Computed values

CaPdSn2 [Cmcm] by rev-vdW-DF2 -> N(E) within ~0.2 eV of E$_F$ 0.421 states/eV per atom
Co3 Fe3 Mn2 [Fmmm, no. 69] by DFT (PBEsol) (remark: doubtful) -> formation energy 0.0 eV atom⁻¹
Al1 Co1 Ir1 Ni1 [Pmmm, no. 47] by PET-OMat-S (machine-learned potential) -> Voigt–Reuss–Hill shear modulus 74.90 GPa, VRH Young's modulus 200.1 GPa, Hill-averaged Poisson ratio 0.336, longitudinal wave velocity of the polycrystalline aggregate 5.177 km s⁻¹, polycrystalline shear wave velocity 2.576 km s⁻¹, Debye temperature from elastic wave velocities 371.9 K
Br4 Mo1 [C2/m, no. 12], uniaxial strain ∥ [001]: +1.6% by PBEsol+DMFT -> largest long-lived d-shell local moment in the paramagnetic state 0.809 μB, largest instantaneous d-shell magnetic moment 1.882 μB, effective mass enhancement 1.669
Cu2 Hf1 P2 [P$\bar{3}$m1, no. 164], -1.5% equibiaxial strain in (0001) by DFT (PBEsol) -> atomic volume 15 Å^3/atom
Cr1 Li2 O4 Pb1 [I$\bar{4}$2m, no. 121] by AM05+U -> atomic volume 12 Å^3/atom
Fe4 Hg1 Ta1 [F$\bar{4}$3m, no. 216] by DFT (r2SCAN) -> atomic volume 14 Å^3/atom
P3 Sc2 Y1 [I4/mmm, no. 139] by DFT (r2SCAN) -> formation energy -1.7 eV atom⁻¹
Fe3Tl2B2 [Cmmm] by DFT (r2SCAN) (remark: doubtful: it includes the strain energy of another functional's geometry) -> formation energy 0.3 eV atom⁻¹
Se1 Te1 Zr1 [I2$_1$2$_1$2$_1$, no. 24] by DFT (PBEsol) -> atomic volume 34 Å^3/atom
Ag1 Cu4 Ru3 [P2/m, no. 10] by DFT (PBEsol) -> formation energy 0.3 eV atom⁻¹
Al1 Au4 Mg3 [I4/mmm, no. 139] by BLYP -> calculated electronic band gap 0.0 eV